Calculated properties

Li4AlGa3Se8 (I-4m2) by DFT-LDA (remark: doubtful: it includes the strain energy of another functional's geometry) => ΔH_mix relative to LiGaSe2 (P-4m2) and LiAlSe2 (P-4m2) 0.382 meV/atom